{"formula": "Sr3Fe2O5", "sg": "Immm, no. 71", "case": "temperature: 600 K", "xc": "r2SCAN+U", "a-axis lattice thermal conductivity of a single 100 nm grain [W/(m·K)]": 2.0, "κL along b in a single 100 nm grain [W/(m·K)]": 2.9, "lattice contribution to the thermal conductivity along c within one grain of size 100 nm [W/(m·K)]": 2.2}